Computed values

RbNa2AgS2 (#58)
functional: PBEsol
bulk modulus B: 14 GPa

LiHg2GaTe4 (#121)
functional: MACE-MPA-0 (machine-learned potential)
elastic modulus C44: 16.14 GPa
Voigt-Reuss-Hill Poisson ratio ν_VRH: 0.310
longitudinal sound velocity vl (polycrystalline): 2.654 km/s
vt (polycrystal): 1.393 km/s
elastic-constant Debye temperature TD: 143.1 K

ZnInGaS4 (#82)
functional: r2SCAN
mean atomic volume: 22.4 A^3/atom

LaAg2Au2In (#44)
functional: PBEsol
elastic-constant Debye temperature TD: 205.4 K

BaB2SnO6 (R-3), -1.5% biaxial strain in the (0001) plane, other dimensions held
functional: r2SCAN
static dielectric constant: 9.9
expt.: unstrained BaB2SnO6 (dolomite type, R-3): static permittivity 8.5 (ceramic, at 1 MHz)

NbRuNiAl (I-4m2)
functional: PET-OMat-S (machine-learned potential)
remark: without LO-TO splitting
top zone-centre optical mode: 321 1/cm

Pd9AlSn2 (#164)
functional: PBEsol
theoretical band gap: 0.00 eV

Sr4Zn (#139)
functional: r2SCAN
remark: without LO-TO splitting
top zone-centre optical mode: 113 1/cm

GaInBi2 (R3m)
functional: HSE06
enthalpy of formation: -0.04 eV/atom

PdInSn (#216)
functional: HSE03
bulk modulus B: 82 GPa

Ga2InAsSb2 (Imm2), +3% uniaxial strain along [001]
functional: PBEsol
strain-induced change in total energy: 4.437 meV per atom
uniaxial normal stress (compression negative): 1.713 GPa

Mo6B3C (Amm2), -1% biaxial strain in the (001) plane
functional: r2SCAN
a: 3.101 Å
lattice parameter b: 8.344 Å
c: 8.634 Å
mass density: 9.219 g/cm3
⟨dNN⟩: 2.222 Å
minimum distance from C to its nearest neighbors: 2.172 Å